| formula | case | functional | remark | result |
|---|---|---|---|---|
| free-standing (112) slab of tetragonal (P42/nmc) ZrO2 with 8 cation layers | indices based on a 3.6 × 3.6 × 5.2 Å unit cell, +1.5% in-plane biaxial strain, no adsorbates | r2SCAN+rVV10 | not checked against measurements; it may have no barrier to the lower form; only metastable | cation interlayer distance d_1,2, counted from the surface and averaged over the two sides of the slab 1.627 Å; cation interlayer distance d_2,3, counted from the surface and averaged over the two sides of the slab 1.842 Å; cation interlayer distance d_3,4, counted from the surface and averaged over the two sides of the slab 1.752 Å; cation interlayer distance d_4,5, counted from the surface and averaged over the two sides of the slab 1.831 Å |
| free-standing (101) slab of tetragonal (P42/nmc) Hf0.5Zr0.5O2 with 5 cation layers | hkl relative to a 3.6 Å × 3.6 Å × 5.2 Å cell, alternating Hf and Zr cation planes, each surface covered with 2 H2O per 45 Å² cell | r2SCAN+rVV10 | not checked against measurements; it may have no barrier to the lower form; sensitive to the arrangement of H; only metastable | interplanar spacing of cation planes 1 and 2, indexed from the surface with the higher vacuum energy level 2.952 Å; interplanar spacing of cation planes 2 and 3, indexed from the surface with the higher vacuum energy level 2.956 Å; interplanar spacing of cation planes 3 and 4, indexed from the surface with the higher vacuum energy level 2.968 Å; interplanar spacing of cation planes 4 and 5, indexed from the surface with the higher vacuum energy level 3.028 Å |
| substrate-free HfO2 film 5 cation layers thick, cut parallel to the (111) plane of the monoclinic P21/c crystal | each surface carrying 2 added H2O per 49 Å² | r2SCAN+rVV10 | not checked against measurements | cation interlayer distance d_1,2, counted from the surface and averaged over the two sides of the slab 2.821 Å; cation interlayer distance d_2,3, counted from the surface and averaged over the two sides of the slab 2.816 Å |
| a free-standing (100) film of 5 cation layers cut from α-PbO2-type (Pbcn) TiO2 | indexed on a 4.5 × 5.5 × 4.9 Å cell, bare | r2SCAN+rVV10 | not checked against measurements | cation interlayer distance d_1,2, counted from the surface and averaged over the two sides of the slab 2.238 Å; cation interlayer distance d_2,3, counted from the surface and averaged over the two sides of the slab 2.256 Å |